Simulation summary

According to r²SCAN+rVV10, Ba2La8Al2As2O3 in I4/mmm has a volumetric mass density of 5.97 g/cm³, an E_compound − E_competing phases of 44 meV/atom, a cohesive energy of 5.18 eV/atom and a DOS at E_F of 0.64 per eV per atom.